Computed values

vdW-DF-cx run on tetragonal AsCu3S4, point defect Se_As, substituted fraction x = 1/4 (remark: doubtful: it includes the strain energy of another functional's geometry) finished: substitution energy = 1.2 eV
r2SCAN+D3(BJ)-ATM run on Ba3ZrRu2O9 (space group P63/mmc), P substituting for O (next to 2 Ru), 1 in 18 finished: substitution energy = 4.5 eV
r2SCAN+rVV10 run on CaGa4O7 (space group C2/c), point defect Ru_Ga (site 2 of 2), substituted fraction x = 1/16 (remark: doubtful: it includes the strain energy of another functional's geometry) finished: substitution energy = 5.3 eV
rev-vdW-DF2 run on Mo3Se6Te2W (space group Pmm2), point defect Sb_Te, substituted fraction x = 1/4 (remark: doubtful: the cell isn't fully relaxed) finished: substitution energy = 1.2 eV
r2SCAN run on rutile O2Sn (space group P42/mnm), point defect Co_Sn, substituted fraction x = 1/8 finished: substitution energy = 3.6 eV
r2SCAN run on Ba4O10Ti3 (space group Fmm2), substitutional vanadium on the titanium site (site 1 of 2), substituted fraction x = 1/6 finished: substitution energy = 2.4 eV
r2SCAN run on O3SiSr (space group Pm-3m), point defect H_O, substituted fraction x = 1/24 finished: substitution energy = 5.9 eV
optB86b-vdW run on CaO4Tl2 (space group Cmcm), point defect Ge_Tl, substituted fraction x = 1/12 (remark: doubtful: it includes the strain energy of another functional's geometry) finished: substitution energy = -2.5 eV
rev-vdW-DF2 run on CN2Ti3 (space group P21/m), point defect Ge_C, substituted fraction x = 1/4 (remark: doubtful: it includes the strain energy of another functional's geometry) finished: substitution energy = 4.5 eV
SevenNet-0 (machine-learned potential) run on In6NP5 (space group Pmm2), point defect Fe_In (site 4 of 4), substituted fraction x = 1/12 finished: substitution energy = 0.4 eV
PBEsol run on Ag2CdGeS4 (space group Pmn21), point defect Bi_Cd, substituted fraction x = 1/4 finished: substitution energy = 1.7 eV
r2SCAN run on Pd25Ge9 (space group P-3), Sn substituting for Ge (8-fold site), 1 in 9 finished: substitution energy = 0.2 eV
PBEsol run on Ga4O7Sr (space group C2/c), point defect Ti_Ga (site 1 of 2), substituted fraction x = 1/8 finished: substitution energy = -1.9 eV
r2SCAN run on Al3As3InSb (space group Pm), point defect Be_Al (next to 4 As), substituted fraction x = 1/12 finished: substitution energy = 1.3 eV
PET-OMat-S (machine-learned potential) run on PtZn2Zr (space group F-43m), point defect Ag_Zn (next to 4 Pt and 4 Zn), substituted fraction x = 1/16 finished: substitution energy = 0.6 eV
HSE06 run on Al3BGa2N6 (space group R3), point defect Ge_Ga (site 2 of 2), substituted fraction x = 1/8 (remark: doubtful: it includes the strain energy of another functional's geometry) finished: substitution energy = 3.6 eV